{"compound": "SrNb2O4", "space_group": "Pbcm", "method": "DFT-r2SCAN", "calculated density [g/cc]": 5.97, "energy relative to competing phases [meV/atom]": -28, "cohesive energy of the solid [eV per atom]": 6.59}
{"compound": "Ca3V2O7", "space_group": "Cmc21", "method": "r2SCAN+U", "calculated density [g/cc]": 4.00}
{"compound": "LiNbO2", "space_group": "P63/mmc", "method": "r2SCAN+rVV10", "calculated density [g/cc]": 5.80, "energy relative to competing phases [meV/atom]": -124, "cohesive energy of the solid [eV per atom]": 6.18}
{"compound": "chalcopyrite silver gallium ditelluride", "experiment": "density = 6.05 g/cm³ (chalcopyrite, X-ray), cohesive energy = 2.81 eV per atom (mass spectrometry)", "method": "r2SCAN+rVV10", "calculated density [g/cc]": 5.96, "energy relative to competing phases [meV/atom]": -25, "cohesive energy of the solid [eV per atom]": 3.10}